At the r2SCAN on HSE06 geometries level, the Mg(B)-V(N) complex in h-boron nitride (at the measured lattice, charge +1, spin 1/2, about Cs symmetry, nucleus: B with 3 N at 1.44 to 1.45 Å, 3.78 Å from the atom with the most spin, mean of 2 alike) (remark: in a test radical the isotropic part was over 25% off the all-electron value) shows an isotropic ¹¹B hyperfine coupling a of 3.72 MHz and an axial ¹¹B hyperfine coupling b (A∥ = a + 2b) of 0.87 MHz.